Calculated properties

Crystal, Case, Method, Remark, Quadrupole interaction constant eQV_zz/h for zirconium-91 [MHz], Local spin population from Voronoi analysis [electrons]
m-ZrO2, "F(i)–N(O) complex, charge -1, spin 1/2, on the O site with 3 Zr at a mean 2.09 Å, about C1 symmetry, nucleus: Zr with 6 O at 2.07 to 2.35 Å, 1 N at 2.13 Å and 1 F at 2.54 Å, 2.13 Å from the atom with the most spin", r2SCAN on HSE06 geometries, this charge is never the stable one, -49.0, -0.004